Computed values

Compound, Symmetry, Method, Remark, ΔHf [eV per atom]
BaHfSiCl, "R3m, No. 160", revTPSS, doubtful: it includes the strain energy of another functional's geometry, -0.73
Ni4AgCuSn2, R-3m, DFT-PBE, -, -0.03
PdNiB, "Pmn2₁, No. 31", DFT-PBEsol, -, -0.18
ordered Hg₀.₈Zn₀.₂S, "R3m, No. 160", PET-MAD-S 1.6 (machine-learned potential), -, -0.36
PtSiCSn, "P3m1, No. 156", MACE-MPA-0 (machine-learned potential), -, 0.05
InGaNSb, "R3m, No. 160", revPBE+D3, doubtful: it includes the strain energy of another functional's geometry, 0.15
Mn₂OTe, "P-6m2, No. 187", DFT-PBE, doubtful, -0.37
ordered Sc₀.₅Ga₀.₅N, "P3m1, No. 156", SCAN, doubtful: it includes the strain energy of another functional's geometry, -1.17